Calculated properties

* triclinic tantalum vanadium molybdenum carbide (Ta₄VMoC₄) (P1̄), Sc_Ta center (site 2 of 2), substituted fraction x = 1/12: BLYP (remark: doubtful: it includes the strain energy of another functional's geometry) substitutional energy -0.50 eV
* tetragonal Mg₂SiO₄ (magnesium orthosilicate) (I4₁/amd), Nb_Mg center, substituted fraction x = 1/8: SCAN M_tot per cell 3 μB, maximum local spin moment 2.044 μB
* kawazulite (Bi₂Te₂Se), Re_Bi center, substituted fraction x = 1/14: r2SCAN0 (remark: doubtful: the run may have ended in a false, metastable or unconverged electronic or spin state) maximum local spin moment 2.526 μB
* Ag2HgGeSSe3 (Cm), (010) surface, 8.3 Å film: HSE06 theoretical energy band gap 2.20 eV
* hexagonal Zr₄GaC₂P (P6̄m2), Zn_Ga center, substituted fraction x = 1/4: BEEF-vdW substitutional energy 0.96 eV
* CoPdNi2 (P-6m2), (11-20) surface, 7.7 Å film: vdW-DF-C09 electronic density of states near the Fermi level (within about 0.2 eV) 1.382 states/eV per atom, spin polarization P close to the Fermi level -73.70 %, maximum local spin moment 1.937 μB
* hcp gold (112̄0) (P6₃/mmc), t_film = 5.7 Å: r²SCAN mean NN distance 2.691 angstrom, distance between the top and bottom atomic planes of the slab 3.923 angstrom, shortest interatomic distance d_min 2.691 angstrom
* orthorhombic gallium aluminum phosphide (GaAl₃P₄) (Pmm2), Hg_Al center (site 1 of 2), substituted fraction x = 1/12: r²SCAN (remark: doubtful) substitutional energy 2.80 eV
* Sr5Bi2O2 (P4/mmm): MS0 electron effective mass m* 0.19 m_e
* SrAu2SnS4 (I222): r²SCAN theoretical energy band gap 1.34 eV
* monoclinic Zn₃SSeTe (Pm): HSE06 theoretical maximum gap around the Fermi energy 1.909 eV, theoretical E_LUMO − E_HOMO 1.909 eV
* tetragonal magnesium actinium oxide (MgAc₂O₄) (I4/mmm): PBEsol (remark: without LO-TO splitting) ω_max(Γ) 667 1/cm
* WAs (Cmcm): r²SCAN mean atomic volume 15.9 Å³/atom
* monoclinic intermetallic Eu₅Pd₂ (001) (C2/c), t_film = 7.6 Å: r²SCAN surface formation energy 0.74 J m⁻²
* cubic strontium calcium silicide (SrCaSi) (F4̄3m), (110)-oriented surface, t_film = 7.8 Å: MS-PBEl theoretical energy band gap 0.30 eV
* orthorhombic titanium tantalum nickel silicide (TiTaNi₂Si₂) (Amm2), neutral Va_Si center (10-fold site), 24-atom supercell, referenced to the pure elements: rev-vdW-DF2 (remark: doubtful: it includes the strain energy of another functional's geometry) E_form 1.95 eV